First-principles data

Crystal & Symmetry & Case & Method & Remark & Result & experimental value \\
\hline
hexagonal TaRh$_{3}$ (0001) & P6$_{3}$/mmc & d$_{slab}$ = 11.0 Å & r2SCAN & - & surface energy per unit area 2.56 J m-2 & - \\
HgI2 & I41/amd & - & LDA & - & m$_{e}$* 0.21 m₀ & HgI2 (phase not stated): electron mass 0.37 m_e (single crystal, in the basal plane, 1.2 K, cyclotron resonance) \\
monoclinic Pb$_{7}$Se$_{4}$Te$_{3}$ & Cm & $\mathrm{I_{Se}}$ (site 2 of 4), 1 in every 12 substituted & HSE06 & doubtful: it includes the strain energy of another functional's geometry & energy of substitution 0.69 eV & - \\
tetragonal MgAu$_{14}$Al & P4/mmm & $\mathrm{Mg_{Au}}^{0}$ (site 4 of 5), 32-atom cell, μ$_{i}$ = μ$_{i}$(pure element) & r2SCAN & - & energy of formation -1.02 eV & - \\
tetragonal ScHf$_{4}$Rh$_{5}$ (110) & P4/mmm & d$_{slab}$ = 6.9 Å & r2SCAN & - & N(E) within ~0.2 eV of E$_{F}$ 0.579 states/eV per atom & - \\
trigonal NaTlSbCl$_{6}$ & P312 & - & LDA & - & N(E) within ~0.4 eV of E$_{F}$ 0.288 states/eV per atom & - \\
tetragonal Ni$_{5}$Cu$_{4}$ (001) & I4/mmm & d$_{slab}$ = 7.0 Å & r2SCAN & - & computed band-gap energy 0.00 eV & - \\
tetragonal PtAgCu$_{3}$ & I4mm & - & rev-vdW-DF2 & - & N(E) within ~0.4 eV of E$_{F}$ 0.379 states/eV per atom & - \\
scheelite-type BaMoO4 & I41/a & Pb substituting for Mo, 1 in 4 & PBEsol & - & energy of substitution 10.05 eV & - \\
triclinic LiCl$_{2}$ (100) & P-1 & d$_{slab}$ = 14.0 Å & PBEsol & - & mean nearest-neighbor separation 2.251 Å; slab thickness d between the centres of the outermost atoms 11.95 Å; minimum interatomic distance 2.053 Å & - \\
tetragonal Ta$_{2}$MoSi$_{2}$ & P4/mbm & $\mathrm{Ge_{Si}}$, 1 in every 12 substituted & LDA & doubtful: it includes the strain energy of another functional's geometry & energy of substitution 0.85 eV & - \\
monoclinic Ga$_{6}$As$_{5}$Sb & Pm & $\mathrm{Al_{Ga}}$ (site 2 of 6), 1 in every 24 substituted & HSE06 & - & lattice parameter a 7.057 Å; cell parameter along the b axis 4.074 Å; length of lattice vector c 9.976 Å; average distance from the dopant site to its 4 nearest neighbors 2.473 Å; change in average atomic volume -0.004 % & - \\
rhombohedral Ag$_{5}$In & R32 & - & SevenNet-l3i5 (machine-learned potential) & - & elastic stiffness c44 12.46 GPa; Poisson's ratio (Voigt–Reuss–Hill average) 0.424; longitudinal sound speed in the polycrystalline material 3.223 km/s; polycrystalline transverse sound velocity 1.170 km/s; Θ$_{D}$ (elastic) 149.0 K & - \\
Ga5P3As2 & Imm2 & (100) surface, 7.8 Å film & PBEsol & - & conduction band minimum below the vacuum level 4.13 eV & - \\
tetragonal LaCo$_{4}$B$_{4}$ (001) & P4$_{2}$/n & d$_{slab}$ = 7.5 Å & HSE06 & doubtful: it includes the strain energy of another functional's geometry & surface energy per unit area 2.50 J m-2 & - \\
NbSi4C5 & I-4m2 & neutral Si vacancy (site 2 of 2), 50-atom cell & r2SCAN & - & N(E) within ~0.4 eV of E$_{F}$ 0.222 states/eV per atom & - \\
orthorhombic CaZrO3 & Pnma & C substituting for O (3-fold site), 1 in 24 & r2SCAN & - & total magnetic moment per cell 2 μ_B & - \\
tetragonal In$_{4}$P$_{2}$AsSb & I-42m & $\mathrm{Si_{As}}$, 1 in every 4 substituted & mBEEF & - & energy of substitution 1.68 eV & - \\
cubic Hf$_{6}$InSb & Pm-3 & $\mathrm{Pb_{Sb}}$, 1 in every 4 substituted & PBEsol & - & energy of substitution 0.95 eV & - \\
orthorhombic Mn$_{3}$CuO$_{4}$ & Fmmm & - & r2SCAN & - & atomic volume 11.3 Å3/atom & - \\
trigonal CsPbBiCl$_{6}$ & P312 & - & HSE06 & - & lattice parameter a 7.413 Å; length of lattice vector c 7.582 Å; D$_{calc}$ 3.505 g/cm3; mean nearest-neighbor separation 2.839 Å; minimum interatomic distance 2.727 Å & - \\
monoclinic Rb$_{2}$HOBr (010) & P2$_{1}$/m & d$_{slab}$ = 4.4 Å & HISS & - & computed minimum direct energy gap 5.242 eV & - \\
hexagonal GdV$_{6}$Sn$_{6}$ & P6/mmm & $\mathrm{Bi_{Sn}}$ (6-fold site), 1 in every 18 substituted & PBEsol & - & energy of substitution 0.73 eV & - \\
Ti2WCo3Ge3 & Amm2 & (010) surface, 20.9 Å film & HSE06 & - & computed band-gap energy 0.00 eV & - \\
tetragonal Co$_{6}$AlGe & P4/mmm & $\mathrm{V_{Co}}^{0}$ (site 3 of 3), supercell size: 32 atoms & r2SCAN & - & N(E) within ~0.4 eV of E$_{F}$ 0.680 states/eV per atom; spin polarisation near the Fermi level -53.66 %; total magnetic moment per cell 34.49 μ_B; largest local magnetic moment (spin contribution) 2.058 μ_B & - \\
Mg$_{3}$Zr$_{4}$ & - & film with its surfaces parallel to the (101) planes, approximately 9 Å thick, {771} in cubic notation, with indium replacing the outermost magnesium & vdW-DF3-opt2 & - & E$_{vac}$ − E$_{F}$ 3.77 eV & - \\
trigonal BaLaAl$_{2}$Ge$_{2}$ & P-3m1 & $\mathrm{V_{La}}^{0}$, supercell size: 54 atoms & LAK & - & N(E) within ~0.4 eV of E$_{F}$ 0.416 states/eV per atom & - \\
ZnIn2TiO6 & R3 & neutral O interstitial, 40-atom cell & DD-RSH-CAM & - & computed largest energy gap near the Fermi level 5.220 eV; computed occupied-unoccupied gap 5.220 eV & - \\
trigonal Cd$_{4}$Zn$_{4}$S$_{5}$Te$_{3}$ & P3m1 & $\mathrm{V_{Zn}}^{0}$ (next to 3 S and 1 Te), 48-atom cell, μ$_{i}$ = μ$_{i}$(pure element) & r2SCAN+D3(BJ) & doubtful: it includes the strain energy of another functional's geometry & energy of formation 3.05 eV & - \\
BaPdGe & P213 & (001) surface, 10.1 Å film & HISS & doubtful: it includes the strain energy of another functional's geometry & surface energy per unit area 0.90 J m-2 & - \\
rhombohedral Au$_{3}$CuSn$_{3}$ & R-3 & - & HSEsol & - & atomic volume 21.3 Å3/atom & - \\
BeZnTe$_{2}$ & - & film with its surfaces parallel to the (010) planes, thickness ≈ 8 Å, indexed as {11-20} in the underlying hexagonal cell & mBEEF & - & valence band maximum below the vacuum level 5.87 eV & - \\